Simulation summary

According to vdW-DF-cx, lanthanum dititanate (La2Ti2O7) (C2/m) (remark: doubtful: it includes the strain energy of another functional's geometry) has an E_form of -3.49 eV atom⁻¹.

At the r²SCAN level, Mn3Si4 (I4/mmm) shows an E_form of -0.20 eV atom⁻¹.

According to HSE, Al8Rh2NiCoIr2 (Imm2) has an E_form of -0.88 eV atom⁻¹.

According to PET-OMAD-S (machine-learned potential), CuAuRb2Te2 (C2/m) has an E_form of -0.55 eV atom⁻¹.